Computed values

crystal	symmetry	case	functional	remark	result
NdZnAsO	P4/nmm	(102) facet, outermost layer ZnO, subsurface As	r²SCAN	4f levels left out	energy of occupied surface states above the valence band maximum 0.24 eV; scalar surface stress ½ Tr f (positive if tensile) 1.4 N/m
SrGa2As2	P2/m	(001) surface, ending in Ga over As and Sr, from the bulk band edges	HSE	-	conduction band minimum below the vacuum level 2.68 eV
Sc2Cu2Zn3	C2/m	(001) facet, outermost layer a half-occupied layer of Zn, subsurface Zn	r²SCAN	-	work function 4.11 eV
AgZnGaTe3	Cm	Si on Ga's site	r2SCAN+rVV10 with HSE06 band edges	-	charge-state transition level (+1/0) referenced to the VBM 0.84 eV; donor ionization energy (+1/0) 0.13 eV